DFT results

Compound & Space group & Functional & Result \\
\hline
LiYSe2 & R-3m & r2SCAN, of the electrons alone, at long wavelengths & optical anisotropy Δn 0.203; n 2.466 \\
TiTaMo2 & Fm-3m & DFT-r2SCAN & magnetic moment 0.00 Bohr magnetons per atom \\